First-principles data

Task: estimate the DD-PBE0 on HSE06 geometries result for Ge on Hf's site in HfSiO4 (space group I41/amd) (charge +1, spin 1/2, about C1 symmetry).
Answer: sum of Ge atomic spin populations 0.00 electrons, sum of Hf atomic spin populations -0.01 electrons, sum of O atomic spin populations 1.03 electrons and sum of Si atomic spin populations -0.01 electrons